Simulation summary

Q: What does r2SCAN + SOC give for AgCd2GaS4 [I-42m]?
A: The spin splitting of the valence band is 2 meV, the k-linear spin-splitting coefficient of the valence band is 0.05 eV Å and the spin-orbit-induced spin splitting in the conduction band is 0.00 meV.

Task: estimate the r2SCAN + SOC result for Ga2Te3 (gallium sesquitelluride) [I4_1md].
Answer: spin splitting of the valence band 0.00 meV, spin-orbit-induced spin splitting in the conduction band 0.00 meV and coefficient α of the linear-in-k spin splitting in the conduction band 0.17 eV Å

Q: What does r2SCAN + SOC give for C10H10CdCl2N2 [P2_1/c]?
A: The spin splitting of the valence band is 0.00 meV, the k-linear spin-splitting coefficient of the valence band is 0.00 eV Å, the spin-orbit-induced spin splitting in the conduction band is 0.00 meV and the coefficient α of the linear-in-k spin splitting in the conduction band is 0.00 eV Å.

Q: What does r2SCAN + SOC give for K2LiPS4 [Fddd]?
A: The spin splitting of the valence band is 0.00 meV, the k-linear spin-splitting coefficient of the valence band is 0.00 eV Å, the spin-orbit-induced spin splitting in the conduction band is 0.00 meV and the coefficient α of the linear-in-k spin splitting in the conduction band is 0.00 eV Å.

Task: estimate the r2SCAN + SOC result for Ba2MgTe3 [Pnma].
Answer: spin splitting of the valence band 0.00 meV, k-linear spin-splitting coefficient of the valence band 0.00 eV Å, spin-orbit-induced spin splitting in the conduction band 0.00 meV and coefficient α of the linear-in-k spin splitting in the conduction band 0.00 eV Å

Task: estimate the r2SCAN + SOC result for BiSeI (bismuth selenide iodide) [Pnma].
Answer: spin splitting of the valence band 0.00 meV, k-linear spin-splitting coefficient of the valence band 0.00 eV Å, spin-orbit-induced spin splitting in the conduction band 0.00 meV and coefficient α of the linear-in-k spin splitting in the conduction band 0.00 eV Å

Q: What does r2SCAN + SOC give for SrSAt [C2/m]?
A: The spin splitting of the valence band is 0.00 meV, the k-linear spin-splitting coefficient of the valence band is 0.00 eV Å, the spin-orbit-induced spin splitting in the conduction band is 0.00 meV and the coefficient α of the linear-in-k spin splitting in the conduction band is 0.00 eV Å.

Q: What does r2SCAN + SOC give for YTeI [Pmmn]?
A: The spin splitting of the valence band is 0.00 meV, the k-linear spin-splitting coefficient of the valence band is 0.00 eV Å, the spin-orbit-induced spin splitting in the conduction band is 0.00 meV and the coefficient α of the linear-in-k spin splitting in the conduction band is 0.00 eV Å.

Q: What does r2SCAN + SOC give for BaTi(AsO4)2 [C2/m]?
A: The spin splitting of the valence band is 0.00 meV, the k-linear spin-splitting coefficient of the valence band is 0.00 eV Å, the spin-orbit-induced spin splitting in the conduction band is 0.00 meV and the coefficient α of the linear-in-k spin splitting in the conduction band is 0.00 eV Å.

Q: What does r2SCAN + SOC give for AgBr2Cl5 [P1]?
A: The spin splitting of the valence band is 43 meV, the spin-orbit-induced spin splitting in the conduction band is 18 meV and the coefficient α of the linear-in-k spin splitting in the conduction band is 0.12 eV Å.

Task: estimate the r2SCAN + SOC result for C15H12FN3O2 [P-1].
Answer: spin splitting of the valence band 0.00 meV, k-linear spin-splitting coefficient of the valence band 0.00 eV Å, spin-orbit-induced spin splitting in the conduction band 0.00 meV and coefficient α of the linear-in-k spin splitting in the conduction band 0.00 eV Å

Q: What does r2SCAN + SOC give for Mo3Se4S2 [P3m1]?
A: The spin splitting of the valence band is 0.00 meV and the spin-orbit-induced spin splitting in the conduction band is 3 meV.